First-principles data

| Compound | Symmetry | Case | experiment | Functional | Calculated band gap [eV] |
|---|---|---|---|---|---|
| Hf$_2$InB$_2$ | No. 65 | (110) slab, 12.1 Å film | - | LDA | 0.0 |
| Ti3Pt4Si4 | Immm | - | - | SCAN+rVV10 | 0.0 |
| Zr$_8$NO$_2$ | No. 164 | (10-10) slab, 17.5 Å film | - | HSE03 | 0.0 |
| Pt$_8$Pd | No. 139 | - | - | HSE06 | 0.0 |
| Mg2Cd3STe4 | Imm2 | (100) surface, 4.5 Å film | - | HSE06 | 3.3 |
| PdCu3 | I4/mmm | (100) surface, 7.4 Å film | bulk PdCu3 (Fm-3m): band gap = 0 eV (a metal, no gap) | BLYP | 0.0 |
| TaW$_2$Mo$_8$ | No. 12 | (110) slab, 8.3 Å film | - | HSE12s | 0.0 |
| Cs$_3$RbTeSSe$_4$ | No. 8 | - | - | HSE06 | 1.8 |